{"formula": "short-circuited Hf(0001)/wurtzite Ga0.67Sc0.33N(0001)/Hf(0001) capacitor", "case": "t = 8 cation layers, cation-ordered alloy (minority species in zigzag chains), Hf (hcp) strained to lattice-match the film, monodomain state", "xc": "PBEsol on r²SCAN+rVV10 geometries", "remark": "not checked against measurements; an interface reacted; rough, as the potential in the film isn't linear", "internal electric field along the film normal (positive along the polarization) [MV/cm]": 2.1}
{"formula": "short-circuited TiN(111)/Al0.67Sc0.33N(0001)/TiN(111) capacitor with a wurtzite film and Ti-terminated electrodes", "case": "8 cation planes thick, ordered alloy with zigzag chains of the rarer cation, rock-salt TiN strained to fit the film, single domain, with Si in place of all the outermost cations at its top interface, polarized away from the top interface", "xc": "PBEsol on r²SCAN+rVV10 geometries", "remark": "not checked against measurements; the electrode is strained by up to 5.6%; an interface reacted; carriers spilled into the film in r2SCAN+rVV10, so barriers and fields reflect a pinned band edge, not the interface", "internal electric field along the film normal (positive along the polarization) [MV/cm]": 12.0}
{"formula": "orthorhombic (Pca2_1) Hf0.5Zr0.5O2(001) ferroelectric capacitor with Ta-terminated TaN(111) electrodes at zero bias", "case": "ordered-alloy film of 8 cation layers, rocksalt TaN strained to the film lattice, monodomain with sharp interfaces, P relative to cubic fluorite, 1/2 F added per outermost cation at the top interface, P directed toward the top electrode", "xc": "TASK on r²SCAN+rVV10 geometries", "remark": "not checked against measurements; an electrode reconstructed", "internal electric field along the film normal (positive along the polarization) [MV/cm]": -2.1}
{"formula": "shorted MIM capacitor with a monoclinic (P21/c) HfO2(001) dielectric and Pt(110) electrodes", "case": "single-domain abrupt model, 8 cation planes, clamped to the polar phase's lattice, twofold axis a along the polar phase's long axis, fcc Pt strained to the film", "xc": "r²SCAN+rVV10", "remark": "not checked against measurements; the electrode is strained by up to 6.2%; an electrode reconstructed", "magnitude of the normal component of the electric field within the film [MV/cm]": 0.0}
{"formula": "(001)-oriented polar orthorhombic ZrO2 (space group Pca2_1) between short-circuited (110)-oriented niobium electrodes", "case": "8-cation-plane slab, niobium in the bcc structure strained in plane to fit the ferroelectric, abrupt interfaces, no domain walls, polarization taken relative to the cubic CaF2-type phase", "xc": "TASK on r²SCAN+rVV10 geometries", "remark": "not checked against measurements", "internal electric field along the film normal (positive along the polarization) [MV/cm]": -1.6}
{"formula": "metal-ferroelectric-metal stack of (111)-oriented Pca2_1 Hf0.5Zr0.5O2 and Pt(111) electrodes at zero bias", "case": "6 cation planes thick, ordered alloy, fcc Pt strained to fit the film, abrupt single-domain model, polarization counted from cubic fluorite, with W in place of all the outermost cations and 1 O added for each outermost cation at its top interface, polarized toward the top interface", "xc": "PBEsol on r²SCAN+rVV10 geometries", "remark": "not checked against measurements; an electrode reconstructed; the film became distorted at an interface", "internal electric field along the film normal (positive along the polarization) [MV/cm]": -2.7}
{"formula": "(001)-oriented polar orthorhombic ZrO2 (space group Pca2_1) between short-circuited (110)-oriented molybdenum electrodes", "case": "10-cation-plane slab, molybdenum in the bcc structure strained in plane to fit the ferroelectric, abrupt interfaces, no domain walls, polarization taken relative to the cubic CaF2-type phase", "xc": "RPBE on r²SCAN+rVV10 geometries", "remark": "not checked against measurements", "internal electric field along the film normal (positive along the polarization) [MV/cm]": -0.1}
{"formula": "orthorhombic (Pca2_1) ZrO2(001) ferroelectric capacitor with Ti-terminated TiN(111) electrodes at zero bias", "case": "8 cation planes thick, rock-salt TiN strained to fit the film, abrupt single-domain model, polarization counted from cubic fluorite, with 1 O removed for each outermost cation at its top interface, polarized away from the top interface", "xc": "PBEsol on r²SCAN+rVV10 geometries", "remark": "not checked against measurements; a band edge is near the Fermi level in r2SCAN+rVV10, so carriers may spill into the film", "internal electric field along the film normal (positive along the polarization) [MV/cm]": -3.8}
{"formula": "W(110)/w-Al0.67Sc0.33N(0001)/W(110) capacitor in short circuit", "case": "8 cation planes thick, ordered alloy with zigzag chains of the rarer cation, bcc W strained to fit the film, abrupt single-domain model, with 2/3 N added for each outermost cation at its top interface, polarized toward the top interface", "xc": "RPBE on r²SCAN+rVV10 geometries", "remark": "not checked against measurements", "internal electric field along the film normal (positive along the polarization) [MV/cm]": 5.8}
{"formula": "Pt(111)/w-Al0.67Sc0.33N(0001)/Pt(111) capacitor in short circuit", "case": "N = 8 cation planes, ordered alloy, minority cation in zigzag chains, fcc Pt strained to the film, abrupt monodomain model, Mo monolayer substituted for the interfacial electrode plane at the top, polarization directed toward the bottom interface", "xc": "LDA on r²SCAN+rVV10 geometries", "remark": "not checked against measurements; an electrode reconstructed", "internal electric field along the film normal (positive along the polarization) [MV/cm]": 7.7}
{"formula": "a shorted capacitor of polar (Pca21) Hf0.5Zr0.5O2 (001) between Ti-ended TiN(111) electrodes", "case": "8 cation planes thick, ordered alloy, rock-salt TiN strained to fit the film, abrupt single-domain model, polarization counted from cubic fluorite, with Zr in place of all the outermost cations at its top interface, polarized toward the top interface", "xc": "TASK on r²SCAN+rVV10 geometries", "remark": "not checked against measurements", "internal electric field along the film normal (positive along the polarization) [MV/cm]": -3.9}
{"formula": "short-circuited Ru(0001)/wurtzite Al0.67Sc0.33N(0001)/Ru(0001) capacitor", "case": "8 cation planes thick, ordered alloy with zigzag chains of the rarer cation, hcp Ru strained to fit the film, abrupt single-domain model, with 1/3 N added for each outermost cation at its top interface, polarized away from the top interface", "xc": "LDA on r²SCAN+rVV10 geometries", "remark": "not checked against measurements", "internal electric field along the film normal (positive along the polarization) [MV/cm]": -1.5}
{"formula": "a shorted capacitor of wurtzite Al0.67Sc0.33N (0001) between Mo(110) electrodes", "case": "8 cation planes thick, ordered alloy with zigzag chains of the rarer cation, bcc Mo strained to fit the film, abrupt single-domain model, with 1/3 N removed and 1/3 O added for each outermost cation at its top interface, polarized away from the top interface", "xc": "RPBE on r²SCAN+rVV10 geometries", "remark": "not checked against measurements", "internal electric field along the film normal (positive along the polarization) [MV/cm]": 2.0}
{"formula": "tetragonal P42/nmc HfO2 (100) film sandwiched between Ir(110) electrodes under short-circuit conditions", "case": "8 cation planes, film clamped to the polar phase's lattice, pseudocubic indices, fourfold axis in-plane along the polar phase's long axis, fcc Ir strained to the film, abrupt single-domain model", "xc": "RPBE on r²SCAN+rVV10 geometries", "remark": "not checked against measurements", "magnitude of the normal component of the electric field within the film [MV/cm]": 0.2}
{"formula": "(001)-oriented polar orthorhombic Hf0.5Zr0.5O2 (space group Pca2_1) between short-circuited (110)-oriented molybdenum electrodes", "case": "8 cation planes thick, ordered alloy, bcc Mo strained to fit the film, abrupt single-domain model, polarization counted from cubic fluorite, with 1/6 O removed for each outermost cation at its top interface, polarized away from the top interface", "xc": "LDA on r²SCAN+rVV10 geometries", "remark": "not checked against measurements", "internal electric field along the film normal (positive along the polarization) [MV/cm]": -0.6}
{"formula": "tetragonal P4mm PbZr0.5Ti0.5O3(001) ferroelectric capacitor with Au(001) electrodes under short-circuit boundary conditions", "case": "16 cation planes thick, ending in (Zr,Ti)O2 below and PbO above, ordered alloy, fcc Au strained to fit the film, abrupt single-domain model, polarized toward the top interface", "xc": "r²SCAN+rVV10", "remark": "not checked against measurements; sensitive to the k-mesh", "internal electric field along the film normal (positive along the polarization) [MV/cm]": -3.5}
{"formula": "a shorted capacitor of polar (Pca21) ZrO2 (111) between Re(0001) electrodes", "case": "6 cation planes thick, hcp Re strained to fit the film, abrupt single-domain model, polarization counted from cubic fluorite", "xc": "LDA on r²SCAN+rVV10 geometries", "remark": "not checked against measurements", "internal electric field along the film normal (positive along the polarization) [MV/cm]": -1.2}
{"formula": "short-circuited Ru(0001)/wurtzite AlN(0001)/Ru(0001) capacitor", "case": "8 cation planes thick, hcp Ru strained to fit the film, abrupt single-domain model, with 1/3 H added for each outermost cation at its top interface, polarized toward the top interface", "xc": "TASK on r²SCAN+rVV10 geometries", "remark": "not checked against measurements", "internal electric field along the film normal (positive along the polarization) [MV/cm]": 0.5}
{"formula": "a shorted capacitor of wurtzite Al0.67Sc0.33N (0001) on Pt(111) and under Zr-ended ZrN(111)", "case": "8 cation planes thick, ordered alloy with zigzag chains of the rarer cation, fcc Pt and rock-salt ZrN strained to fit the film, abrupt single-domain model, polarized away from the top interface", "xc": "RPBE on r²SCAN+rVV10 geometries", "remark": "not checked against measurements", "internal electric field along the film normal (positive along the polarization) [MV/cm]": 6.5}
{"formula": "a shorted capacitor of polar (Pca21) Hf0.5Zr0.5O2 (001) between Ta-ended TaC(111) electrodes", "case": "8 cation planes thick, ordered alloy, rock-salt TaC strained to fit the film, abrupt single-domain model, polarization counted from cubic fluorite", "xc": "LDA on r²SCAN+rVV10 geometries", "remark": "not checked against measurements", "internal electric field along the film normal (positive along the polarization) [MV/cm]": 4.1}
{"formula": "(001)-oriented polar orthorhombic Hf0.5Zr0.5O2 (space group Pca2_1) between short-circuited (110)-oriented tungsten electrodes", "case": "8 cation planes thick, ordered alloy, bcc W strained to fit the film, abrupt single-domain model, polarization counted from cubic fluorite, with 1/2 O added and 1/2 H added for each outermost cation at its top interface, polarized away from the top interface", "xc": "TASK on r²SCAN+rVV10 geometries", "remark": "not checked against measurements", "internal electric field along the film normal (positive along the polarization) [MV/cm]": 2.2}
{"formula": "a shorted capacitor of polar (Pca21) ZrO2 (001) between Co-ended CoSi2(001) electrodes", "case": "8 cation planes thick, fluorite-type CoSi2 strained to fit the film, abrupt single-domain model, polarization counted from cubic fluorite", "xc": "PBEsol on r²SCAN+rVV10 geometries", "remark": "not checked against measurements", "internal electric field along the film normal (positive along the polarization) [MV/cm]": 8.1}
{"formula": "tetragonal P4mm BaTiO3(001) ferroelectric capacitor with Pt(001) electrodes under short-circuit boundary conditions", "case": "17 cation planes, BaO-terminated, fcc Pt strained to the film, abrupt single-domain model, Ca in place of all the outermost cations at the top interface, polarized away from the top interface", "xc": "TASK on r²SCAN+rVV10 geometries", "remark": "not checked against measurements", "internal electric field along the film normal (positive along the polarization) [MV/cm]": 0.8}
{"formula": "tetragonal P4mm PbZr0.5Ti0.5O3(001) ferroelectric capacitor with Rh(001) electrodes under short-circuit boundary conditions", "case": "film 17 cation planes thick, (Zr,Ti)O2 termination, ordered-alloy model, Rh (fcc) strained to fit the film, abrupt monodomain interfaces", "xc": "RPBE on r²SCAN+rVV10 geometries", "remark": "not checked against measurements; the electrode is strained by up to 6.0%", "internal electric field along the film normal (positive along the polarization) [MV/cm]": -2.7}